First-principles data

With DFT-PBEsol, we obtain for Heusler MnAu2Al a density of electronic states g(E) within roughly 0.4 eV on either side of the Fermi level of 0.389 states/eV per atom, a spin polarization near the Fermi level of -26.67 % and a largest single-site spin moment (m_max) of 3.950 μ_B.

With WC, we obtain for BaCu3O4 [Cmmm] a density of electronic states g(E) within roughly 0.4 eV on either side of the Fermi level of 0.353 states/eV per atom.

With DFT-PBEsol, we obtain for a Mg dopant on an In site (next to 12 In) in AuAg4In3 [P-6m2] (substitution level 1/12) (remark: doubtful) a density of electronic states g(E) within roughly 0.4 eV on either side of the Fermi level of 0.300 states/eV per atom.

With DFT-PBEsol, we obtain for TiVGe2 [Pmm2] a density of electronic states g(E) within roughly 0.4 eV on either side of the Fermi level of 0.711 states/eV per atom.

Calculations on In substituting for W in NbWS2Te2 [P-6m2] (1 in 4) with LAK yield a density of electronic states g(E) within roughly 0.4 eV on either side of the Fermi level of 0.615 states/eV per atom.

With DFT-PBE, we obtain for Ir3NiPt2Cu3 [P31m] a density of electronic states g(E) within roughly 0.4 eV on either side of the Fermi level of 1.142 states/eV per atom, a spin polarization near the Fermi level of -7.39 %, a largest single-site spin moment (m_max) of 0.612 μ_B and a ΔH_mix relative to IrNiCu (P3m1) and IrPtCu (P3m1) of -14.94 meV per atom.

With DFT (LDA), we obtain for an Al dopant on a Sn site (12-fold site) in quasi-skutterudite Ca3Rh4Sn13 (substitution level 1/26) a density of electronic states g(E) within roughly 0.4 eV on either side of the Fermi level of 0.385 states/eV per atom.

With revTPSS, we obtain for a Sc dopant on a Ti site (site 2 of 2) in TaTi2Si3C6 [P3m1] (substitution level 1/6) (remark: doubtful: the average over energy may be far from the value at the Fermi level itself, and can even change the other way) a density of electronic states g(E) within roughly 0.4 eV on either side of the Fermi level of 0.176 states/eV per atom.

Calculations on an Al dopant on a Co site in Co3PdSi4 [R3] (substitution level 1/12) with DFT-PBEsol yield a density of electronic states g(E) within roughly 0.4 eV on either side of the Fermi level of 0.385 states/eV per atom.

Calculations on a Ti dopant on a Re site in ReFe3 [P63/mmc] (doped with 25% titanium) with DFT-PBE yield a density of electronic states g(E) within roughly 0.4 eV on either side of the Fermi level of 1.216 states/eV per atom, a spin polarization near the Fermi level of -18.22 %, a total spin moment per cell of 4.613 μ_B and a largest single-site spin moment (m_max) of 0.611 μ_B.

With rev-vdW-DF2, we obtain for a K dopant on a Ba site in CeMg2Si2-type BaPd2As2 (doped with 16.7% potassium) a density of electronic states g(E) within roughly 0.4 eV on either side of the Fermi level of 0.612 states/eV per atom.

With DFT-PBE, we obtain for a neutral Rh vacancy in RuRh [R-3m] (cell size N_atoms = 32) a density of electronic states g(E) within roughly 0.4 eV on either side of the Fermi level of 1.220 states/eV per atom.

Calculations on a neutral C vacancy (next to 5 Ta and 1 Zr) in ZrTa3C4 [P21/m] (32-atom cell) with DFT-r2SCAN yield a density of electronic states g(E) within roughly 0.4 eV on either side of the Fermi level of 0.298 states/eV per atom.

With DFT (LDA), we obtain for Mo3ReS5Te2Se [Pm] (remark: doubtful) a density of electronic states g(E) within roughly 0.4 eV on either side of the Fermi level of 0.322 states/eV per atom.

Calculations on a neutral O interstitial defect in TiHfCN [R3m] (cell size N_atoms = 28) with DFT-PBEsol yield a density of electronic states g(E) within roughly 0.4 eV on either side of the Fermi level of 0.238 states/eV per atom.

With r²SCAN+rVV10, we obtain for an Al dopant on a Sn site in Cd6SnSb [P4/mmm] (substitution level 1/4) (remark: doubtful) a density of electronic states g(E) within roughly 0.4 eV on either side of the Fermi level of 0.334 states/eV per atom.

Calculations on an Au dopant on a Ru site in GdRu2Si2 [I4/mmm] (doped with 10% gold) with DFT-PBE yield a density of electronic states g(E) within roughly 0.4 eV on either side of the Fermi level of 0.504 states/eV per atom, a spin polarization near the Fermi level of -13.00 %, a total spin moment per cell of 35.3 μ_B and a largest single-site spin moment (m_max) of 6.802 μ_B.

Calculations on a Cs dopant on a Ba site in cubic double perovskite Ba2CaOsO6 (substitution level 1/8) with DFT-PBEsol (remark: not the ground state; doubtful) yield a density of electronic states g(E) within roughly 0.4 eV on either side of the Fermi level of 0.455 states/eV per atom and a spin polarization near the Fermi level of 40.11 %.

Calculations on a neutral lattice vacancy in hcp yttrium (cell size N_atoms = 36) with DFT-PBEsol yield a density of electronic states g(E) within roughly 0.4 eV on either side of the Fermi level of 1.669 states/eV per atom.

Calculations on AlGa3N2P2 [P3m1] (under +2.4% of biaxial strain in the (0001) plane) with DFT-PBEsol yield a density of electronic states g(E) within roughly 0.4 eV on either side of the Fermi level of 0.071 states/eV per atom.

Calculations on a neutral native Pt interstitial in SnPtSe4 [P-3m1] (cell size N_atoms = 24) with PBE+D3(BJ) yield a density of electronic states g(E) within roughly 0.4 eV on either side of the Fermi level of 0.234 states/eV per atom.

With DFT-PBEsol, we obtain for O substituting for N (site 4 of 4) in YSc6N7 [R-3m] (4.76% O) a density of electronic states g(E) within roughly 0.4 eV on either side of the Fermi level of 0.068 states/eV per atom.

With PW91, we obtain for a Pd dopant on a Co site in dicobalt boride [I4/mcm] (doped with 25% palladium) a density of electronic states g(E) within roughly 0.4 eV on either side of the Fermi level of 1.042 states/eV per atom, a spin polarization near the Fermi level of -50.85 %, a total spin moment per cell of 2.857 μ_B and a largest single-site spin moment (m_max) of 0.975 μ_B.

Calculations on a Pt dopant on a Co site in CoNi3Si4 [R3] (substitution level 1/4) with DFT-PBE yield a density of electronic states g(E) within roughly 0.4 eV on either side of the Fermi level of 0.358 states/eV per atom.